Calculated properties

Task: estimate the ωB97X-D3(BJ) result for gaseous SiCl(OMe)3⁺ (doublet, cation of: chlorotrimethoxysilane).
Answer: lowest Hirshfeld spin population on one methoxo ligand 0.02 and highest Hirshfeld spin population on one methoxo ligand 0.82

Q: What does ωB97X-D3(BJ) give for gaseous SiBr(OMe)3⁺ (doublet, cation of: bromotrimethoxysilane)?
A: The lowest Hirshfeld spin population on one methoxo ligand is 0.00 and the highest Hirshfeld spin population on one methoxo ligand is 0.43.